First-principles data

Within HISS+SOC, the (11-20) surface of Zn2Cd2Se3Te (#160) (thickness t = 8.4 Å) is found to have an IP of 6.22 eV.